{"formula": "orthorhombic magnesium diiodide", "sg": "Ibam", "case": "(010) surface plane", "xc": "r²SCAN+rVV10", "surface energy γ [J m-2]": 0.1}
{"formula": "As2O2S", "sg": "P1", "xc": "r²SCAN+rVV10", "shear modulus [GPa]": 8, "Young's modulus of elasticity [GPa]": 20}
{"formula": "trigonal NaGaTe2", "sg": "P3m1", "xc": "r²SCAN+rVV10", "volumetric mass density [g cm⁻³]": 4.63, "energy above the convex hull of competing phases [meV atom⁻¹]": 197, "cohesive energy per atom [eV per atom]": 2.80, "density of states at the Fermi level [per eV per atom]": 0.16}
{"formula": "orthorhombic SrBeI4", "sg": "Pnma", "xc": "r²SCAN+rVV10", "volumetric mass density [g cm⁻³]": 4.41, "energy above the convex hull of competing phases [meV atom⁻¹]": 46, "cohesive energy per atom [eV per atom]": 3.17}
{"formula": "tetragonal CaMn2Si2", "sg": "I4/mmm", "xc": "r2SCAN meta-GGA", "V/N [A^3/atom]": 18}
{"formula": "trigonal NaLiMnTe2", "sg": "P3m1", "xc": "HSE06 hybrid DFT", "calculated electronic band gap [eV]": 2.6}
{"formula": "rock-salt indium(II) telluride", "case": "(100) surface plane", "xc": "r2SCAN meta-GGA", "surface energy γ [J m-2]": 0.2}
{"formula": "orthorhombic aluminium antimonate", "sg": "Cmm2", "xc": "r2SCAN meta-GGA", "volumetric mass density [g cm⁻³]": 5.76, "energy above the convex hull of competing phases [meV atom⁻¹]": 23, "cohesive energy per atom [eV per atom]": 5.21}
{"formula": "rhombohedral Cu3Si2", "sg": "R-3m", "xc": "r2SCAN meta-GGA", "enthalpy of formation [eV per atom]": 0.1}
{"formula": "orthorhombic LiVWS4", "sg": "Pmma", "xc": "r²SCAN+rVV10", "calculated electronic band gap [eV]": 0.8}
{"formula": "chalcopyrite AISe", "sg": "I-42d", "case": "gap: HSE06, wavelength: 1550, thickness: 500", "xc": "r²SCAN+rVV10 with independent particles and HSE06's gap, at 1550 nm", "n at 1550 nm (for ħω < direct E_g)": 2.87, "refractive-index anisotropy Δn at 1550 nm (when below the direct energy gap)": 0.050}
{"formula": "rhombohedral sodium metaborate", "sg": "R-3m", "xc": "HSE06 hybrid DFT", "calculated E_g (direct) [eV]": 6.15}
{"formula": "monoclinic Ba2U3O11", "sg": "Cm", "case": "temperature: 600", "xc": "Boltzmann equation in r²SCAN+U", "r2SCAN+U direction-averaged lattice thermal conductivity κ_L at 600 K [W/m-K]": 1.22, "lowest directional κ_L at 600 K (r2SCAN+U, phonon BTE) [W/m-K]": 1.16, "ratio of maximum to minimum directional lattice thermal conductivity at 600 K from the Boltzmann transport equation with r2SCAN+U": 1.16, "r2SCAN+U BTE mode-averaged phonon linewidth normalized by frequency at 600 K [%]": 7.70, "relative contribution of phonon coherences to the lattice thermal conductivity at 600 K (BTE, r2SCAN+U) [%]": 42.00}
{"formula": "triclinic Be3SiO5", "sg": "P-1", "xc": "harmonic phonons in HSE06 (as a correction to r²SCAN's)", "lowest ω_opt(Γ) from HSE06 (< 0 if imaginary) [cm-1]": 135, "HSE06 highest zone-center phonon frequency without the non-analytical correction [cm-1]": 1136, "HSE06 frequency of the lowest cell-doubling zone-boundary mode (imaginary modes shown as negative) [cm-1]": 36, "HSE06 most negative phonon frequency (0 if no imaginary modes) [cm-1]": 0, "HSE06 phonon cutoff frequency ω_max [cm-1]": 1202, "average phonon frequency (HSE06) [cm-1]": 602}
{"formula": "orthorhombic barium metavanadate", "sg": "Pbam", "case": "(011) surface plane", "xc": "r²SCAN+rVV10", "surface energy γ [J m-2]": 0.6}
{"formula": "Tl2GeS4", "sg": "P21/c", "xc": "r²SCAN+rVV10", "V/N [A^3/atom]": 27}
{"formula": "cubic manganese(II) aluminate", "sg": "Fd-3m", "case": "temperature: 300", "xc": "Boltzmann equation in PET-OMat, on a structure that the potential relaxed and DFT didn't", "MLIP-BTE fraction of phonon thermal conductivity arising from intermode tunneling at 300 K [%]": 7.00, "4-phonon scattering normalised by total scattering for heat-transporting modes at 300 K (phonon Boltzmann equation, MLFF) [%]": 3.0, "phonon mean free path at 50% cumulative lattice thermal conductivity at 300 K (BTE, machine-learning potential) [nm]": 34.2, "κ_lat (a axis, 300 K, MLIP-BTE) [W/m-K]": 13.08, "b-axis lattice thermal conductivity at 300 K (machine-learned interatomic potential, phonon BTE) [W/m-K]": 13.08, "lattice thermal conductivity κ_L in the c direction at 300 K from the phonon BTE with a machine learning interatomic potential [W/m-K]": 13.08}
{"formula": "orthorhombic LiAl3GeSb2", "sg": "Imm2", "case": "temperature: 300, carriers: holes, doping: 19", "xc": "AMSET in r²SCAN with spin-orbit coupling", "AMSET hole drift mobility at T = 300 K [cm2/V·s]": 614, "AMSET thermopower at 300 K for 10¹⁹ cm⁻³ hole doping [μV/K]": 203, "p-type PF_max (AMSET, 300 K) [μW/(cm K²)]": 24.1}
{"formula": "hexagonal LaCuO2", "sg": "P6_3/mmc", "xc": "r2SCAN meta-GGA", "volumetric mass density [g cm⁻³]": 5.38, "energy above the convex hull of competing phases [meV atom⁻¹]": 19, "cohesive energy per atom [eV per atom]": 5.87}
{"formula": "monoclinic K3Na3Sc2In4O12", "sg": "C2/m", "xc": "r2SCAN meta-GGA", "shear modulus [GPa]": 62, "Young's modulus of elasticity [GPa]": 155}
{"formula": "hexagonal BaPd", "sg": "P6_3/mmc", "case": "(10-10) surface plane", "xc": "r2SCAN meta-GGA", "vacuum work function [eV]": 1.9}
{"formula": "tetragonal BaZrN2", "sg": "P4/nmm", "case": "temperature: 300, bands: hse06, carriers: electrons, doping: 19", "xc": "AMSET without the carriers' screening of phonons (r²SCAN's bands fitted to HSE06's, with spin-orbit coupling)", "electron mobility at 300 K (AMSET) [cm2/V·s]": 57, "electron drift mobility along the second-best axis at T = 300 K from AMSET [cm2/V·s]": 86, "relative contribution of polar optical phonons to electron scattering in the pure crystal at 300 K [%]": 82, "Fröhlich scattering rate for electrons in the pristine material at 300 K [per ps]": 75.6, "μ_n from AMSET at 300 K and 10¹⁹ electrons/cm³ [cm2/V·s]": 44, "electrical conductivity at an electron concentration of 10¹⁹ cm⁻³ and 300 K (AMSET) [S/cm]": 70}
{"formula": "CaIrSi2P", "sg": "I4mm", "xc": "GGA-PBEsol", "enthalpy of formation [eV per atom]": -0.8}
{"formula": "orthorhombic BaTb2S4", "sg": "Pnma", "xc": "r²SCAN+rVV10", "remark": "4f levels left out", "calculated electronic band gap [eV]": 2.0}
{"formula": "monoclinic Ba2Sn3O8", "sg": "C2/m", "xc": "r2SCAN meta-GGA", "shear modulus [GPa]": 37, "Young's modulus of elasticity [GPa]": 100}
{"formula": "tetragonal zinc aluminum sulfide", "sg": "I-4", "xc": "r2SCAN meta-GGA", "mean linear thermal expansion coefficient at 300 K within the full quasi-harmonic approximation (r2SCAN) [×10⁻⁶ K⁻¹]": 7.0, "proportion of the positive part of the thermal expansion coefficient α at 300 K cancelled by phonons with Grüneisen parameter γ < 0, from the r2SCAN functional [%]": 2}
{"formula": "orthorhombic CsNaY3(O2)F9", "sg": "Ama2", "xc": "HSE06 hybrid DFT", "calculated electronic band gap [eV]": 6.6}
{"formula": "tetragonal PtCu3Be4", "sg": "I4/mmm", "case": "(102) surface plane", "xc": "r2SCAN meta-GGA", "surface energy γ [J m-2]": 2.0}
{"formula": "cubic MgAlTi6N8", "sg": "Fm-3m", "xc": "r2SCAN meta-GGA", "net magnetic moment μ [μB per atom]": 0.0}
{"formula": "orthorhombic BIT", "sg": "Aea2", "xc": "HSE06, on the structure from r²SCAN+rVV10", "ε_∞ (HSE06)": 5.84}
{"formula": "orthorhombic Ag6TlSe", "sg": "Cmcm", "xc": "r2SCAN meta-GGA", "300 K resistivity of 8-nm-wide square nanowires calculated with the r²SCAN functional [uOhm cm]": 22.8}
{"formula": "rhombohedral lead hafnium oxide", "sg": "R-3", "xc": "r2SCAN meta-GGA", "net magnetic moment μ [μB per atom]": 0.0}